Computed values

Q: What does SCAN give for triclinic GeO$_4$Si (No. 1) (C2-ordered, unlike-pair fraction 75%) (remark: doubtful: it includes the strain energy of another functional's geometry)?
A: The energy relative to the P21 order is -1.510 meV/atom.

Q: What does SevenNet-0+D3(BJ) (machine-learned potential) give for monoclinic GeN$_2$OSi (No. 9) (Cc-ordered, unlike-pair fraction 71%)?
A: The energy relative to the P21 order is -1.634 meV/atom.